Calculated properties

At the r2SCAN+rVV10 level, polar orthorhombic (Pca21) ZrO2 with Al on 6.25% of the cation sites, Ce on 3.12% of the cation sites and compensating vacancies on 1.56% of the O sites (stress-free, one quasi-random Zr29Al2CeO63 cell, uniform polarization reversal through the tetragonal structure) (remark: not checked against measurements) shows a polarization reversal barrier of 22.3 meV per formula unit, an end-point energy difference of the switching path (final minus initial) at fixed dopant arrangement of 17.3 meV per formula unit and a spontaneous polarisation along c, taken as half the switched charge of 43.5 μC cm⁻². According to RPBE//rev-vdW-DF2, SiI3(ads) on Ti5Si3(0001) with Si/Ti termination (remark: the same calculation in rev-vdW-DF2 missed its lab check; its magnetic state may differ from rev-vdW-DF2's; the program warned about an electronic state; some starts fell apart, so it may be short-lived) has a formation energy relative to HI(g), SiH4(g) and H2(g) of -3.83 eV. According to HSE06 hybrid DFT, a Zr vacancy in HfZrO4 (hafnium zirconate) (space group Pc, monoclinic) (ordered alloy, ground-state structure in each charge state) (remark: not checked against measurements) has a lowest eigenvalue of the elastic dipole tensor in charge state -2, with the Fermi level at the VBM (positive for lattice expansion) of -3.0 eV, an intermediate principal value of the elastic dipole tensor (positive = expansive) for charge state -2, Fermi level at the VBM of 8.9 eV and a largest eigenvalue of the defect force-dipole tensor at charge -2, with the Fermi level at the valence band edge (positive when the defect expands the lattice) of 18.8 eV. According to ωB97M-V/SMD//B3LYP-D4, Si-H bond cleavage in Si(OSiH3)2(SiH3)-H (cluster model of Si native oxide) by aqueous HF2⁻ (extra explicit waters: 3, etchant: 1 M, mechanism: associative) (remark: this method missed its lab check; the change with temperature is unreliable; a lower path may exist) has a ΔG‡(80 °C, largest rise from reactants or any earlier minimum) of 104.1 kJ mol⁻¹ and a common logarithm of the transition-state theory (TST) rate per bond per second in 1 molar etchant at 80 °C of -2.5. According to optB88-vdW on rev-vdW-DF2 geometries, an ordered monolayer of the thiol C11H24OS (R-SH → RS* + H*, R = 11-hydroxyundecyl, H* on a surface anion) on bare (001) surface of the monoclinic polymorph of HfO2 (molecular coverage 2.53 nm⁻², 2 per periodic cell) (remark: this kind of calculation missed its lab check; such changes were mostly too negative; includes a rearrangement of the surface) has a work function change upon coating (vacuum level shift, no band bending) of -1.11 eV. According to r2SCAN+rVV10//rev-vdW-DF2, tmm adsorbed on Si-terminated tetragonal MoSi2(112) (tmm: trimethylenemethane) (remark: the same calculation in rev-vdW-DF2 missed its lab check) has a ΔE_form (ref. CH4(g) and H2(g)) of 3.13 eV. At the HSE06 hybrid DFT level, O vacancy with 2 added H atoms near the amorphous Al2O3/amorphous InGa3Zn2O8 interface (at a depth of 1.1 Å in amorphous InGa3Zn2O8 from interface 1) (remark: one site in one model) shows a total spin magnetization in charge state 0 of 0.00 Bohr magnetons. At the PBEsol on HSE06 geometries level, interstitial Fe in α-Al2O3 (space group R-3c) (charge +1, spin 3/2, about Ci symmetry, nucleus: Al with 6 O at 1.84 to 1.97 Å, 3.68 Å from the atom with the most spin, mean of 2 alike) (remark: the sign means little, as η is near 1) shows a ²⁷Al quadrupolar coupling constant of -2.24 MHz. According to r2SCAN meta-GGA, an O atom (bonded to 2 In and 2 Zn; 3.67 Å from the defect) (the higher in shift of 2 such) at interstitial H (charge +1; as a hydroxyl; nearest metals Zn at 2.5 Å, Zn at 2.5 Å, In at 2.8 Å, In at 2.8 Å and Ga at 2.9 Å) in InGaZnO4 (amorphous, low density, 5.24 g/cm³) (remark: not checked against measurements; a learned potential made the glass; includes a lasting rearrangement of the glass; without the cell's charged background, about 0.2 eV higher per unit of positive charge; with the core hole its sign may differ) has an initial-state O 1s core-level binding energy shift relative to the O average in the defect-free film of 0.38 eV and a defect-induced initial-state shift in the O 1s binding energy of the same atom of 0.06 eV. At the r2SCAN+rVV10 level, GaN in the wurtzite structure ((0001) film strained biaxially by +3%, no domain walls) (remark: not checked against measurements) shows a d33,f along the film normal of 3.33 pm/V. According to B2GP-PLYP-D3(BJ)//ωB97X-D3(BJ), dissociative electron ionisation of an isolated GaCl(PH3) molecule into Ga(PH3)⁺, atomic chlorine and 2 outgoing electrons (remark: not checked against measurements) has a thermochemical reaction threshold ΔE(0 K) of 9.96 eV. At the PBE0-D3(BJ) level, the gas-phase reaction [Y(SiMe3)3]2 → 2 Y(SiMe3)3 (remark: not checked against measurements) shows a dissociation enthalpy at 298 K of 380.2 kJ mol⁻¹ and an entropy change of the reaction at 298 K and 1 bar of 277 J/(mol K).